Computed values

Calculations on the W/o-Hf0.5Zr0.5O2/W stack in short circuit ((001)-oriented Pca2_1 film, (110)-oriented metal) (8 cation planes thick, ordered alloy, bcc W strained to fit the film, single domain, polarization counted from cubic fluorite, with Si in place of all the outermost cations at its top interface, polarized away from the top interface, planes counted from the interface that the polarization points away from) with r²SCAN+rVV10 (remark: not checked against measurements; an interface reacted) yield a mean Bader charge per cation in cation plane 7 of 2.66 e and a mean Bader charge per cation in cation plane 8 of 2.29 e.